DFT results

When an unsupported 6-cation-layer (001) slab cleaved from ferroelectric o-ZrO2 (Pca21) (polar axis c, 1×2 cell, with 3 × (OH⁻ added on the positive face and H⁺ added on the negative face) per 53 Å² cell) is calculated with r²SCAN+rVV10 (remark: not checked against measurements), the polar displacement in the film's middle as a share of the bulk's (along the bulk's direction) is 164 %, the polar displacement of the cations relative to the anions in the film's middle (in-plane magnitude) is 0.041 Å and the polar displacement of the cations relative to the anions in the film's middle (toward the positive face) is 0.475 Å.
We ran r²SCAN+rVV10 on a free-standing (111) film of 2 cation layers cut from polar orthorhombic (Pca21) HfO2 (polar axis c, with 4 H2O taken up on each face and 1 × (H⁺ taken off on the positive face and H⁺ added on the negative face) per 45 Å² cell) (remark: not checked against measurements) and found that its polar displacement in the film's middle as a share of the bulk's (along the bulk's direction) is 103 %, its polar displacement of the cations relative to the anions in the film's middle (in-plane magnitude) is 0.232 Å and its polar displacement of the cations relative to the anions in the film's middle (toward the positive face) is 0.184 Å.
We ran r²SCAN+rVV10 on a free-standing (11-20) film of 10 cation layers cut from wurtzite (P63mc) AlN (at -2% biaxial strain, bare) (remark: not checked against measurements) and found that its polar displacement in the film's middle as a share of the bulk's (along the bulk's direction) is 100 %, its polar displacement of the cations relative to the anions in the film's middle (in-plane magnitude) is 0.557 Å and its polar displacement of the cations relative to the anions in the film's middle (out-of-plane magnitude) is 0.000 Å.
When an unsupported 8-cation-layer (111) slab cleaved from ferroelectric o-Hf0.5Zr0.5O2 (Pca21) (polar axis c, Hf and Zr in alternate planes, in-plane lattice relaxed, with areas as cut, bare) is calculated with r²SCAN+rVV10 (remark: not checked against measurements), the polar displacement in the film's middle as a share of the bulk's (along the bulk's direction) is 77 %, the polar displacement of the cations relative to the anions in the film's middle (in-plane magnitude) is 0.227 Å and the polar displacement of the cations relative to the anions in the film's middle (toward the positive face) is 0.060 Å.
We ran r²SCAN+rVV10 on a wurtzite GaN (10-10) slab model (space group P63mc, 4 cation layers, no substrate) (bare) (remark: not checked against measurements) and found that its polar displacement in the film's middle as a share of the bulk's (along the bulk's direction) is 105 %, its polar displacement of the cations relative to the anions in the film's middle (in-plane magnitude) is 0.674 Å and its polar displacement of the cations relative to the anions in the film's middle (out-of-plane magnitude) is 0.000 Å.
We ran r²SCAN+rVV10 on a wurtzite ZnO (10-10) slab model (space group P63mc, 6 cation layers, no substrate) (2×1 cell, with 3 HF taken up on each face per 34 Å² cell) (remark: not checked against measurements) and found that its polar displacement in the film's middle as a share of the bulk's (along the bulk's direction) is 100 %, its polar displacement of the cations relative to the anions in the film's middle (in-plane magnitude) is 0.625 Å and its polar displacement of the cations relative to the anions in the film's middle (out-of-plane magnitude) is 0.001 Å.